SiSe2 (P21/c) / DFT-r2SCAN / me* 0.93 m_0
tetragonal ordered Ta0.5Nb0.5 (P4/mmm) / RPA@r²SCAN / ΔE vs. Fd-3m order 10.43 meV per atom
cubic Mg4La4CdAg3In4 (P-43m) / DFT-r2SCAN / ΔEf -0.42 eV/atom
Sc2CuAgO4 (P-6m2) / DFT (LDA) / me* 0.79 m_0
tetragonal Sc5Co4Pb (P4/mmm) / DFT-HSE06 (remark: doubtful: it relaxed to a cell whose proportions differ from the given one's by over 8%) / average volume per atom 18.1 Å³ per atom
Fe2CoNiGe8 (Immm), -1.6% biaxial strain in the (010) plane / HSE12s / magnetization M 0.22 μ_B/atom
monoclinic Ta2Te3 (C2/m), -1% equibiaxial strain in (001) / r²SCAN+D3(BJ) / maximum distance from Te to its first-shell neighbors 2.884 angstrom / relative change in the (001) interplanar spacing 0.235 %
tetragonal Ti3PtAu2 (P4/mmm), with the lattice vectors of Sc3PtAu2 / DFT-HSE06 / calculated bandgap energy 0.00 eV
monoclinic ordered Cd0.6Mg0.4S0.2Te0.8 (Cm) / PET-OMAD-S (machine-learned potential) / ΔEf -0.61 eV/atom
trigonal La2SnBr2 (P-3m1) / vdW-DF-C09 / Hill shear modulus 13.48 GPa / VRH Young's modulus 35.37 GPa / C11 68.63 GPa / C12 34.45 GPa / C13 32.88 GPa / C33 26.06 GPa
NiCl2, sheet / DFT (LDA) / IP 6.23 eV
ScAl2B6 (P6/mmm) / DFT-PBEsol / ΔEf -0.36 eV/atom
rhombohedral SbInF6 (R-3), biaxially strained by -2.25% in the (0001) plane, cell otherwise fixed / SevenNet-0 (machine-learned potential) (remark: doubtful: it relaxed to a cell whose proportions differ from the given one's by over 8%) / E_strain 0.823 meV per atom / ⟨σ∥⟩ (tension positive) -0.290 GPa
WPt5 (P4/mmm), at 5 GPa / DFT-PBEsol / electronic density of states near the Fermi level (within about 0.2 eV) 1.169 states/eV per atom
triclinic AgCdInSe3 (P1), Cm-type order, 71% pairs of dissimilar atoms / TPSSh / calculated bandgap energy 0.60 eV
rhombohedral Mg3IrO6 (R-3), +2% equibiaxial strain in (0001) / DFT-PBEsol (remark: doubtful: two programs disagree under PBEsol) / R(589 nm) 31.42 % / 589 nm extinction coefficient 1.585 / 193 nm extinction coefficient 1.309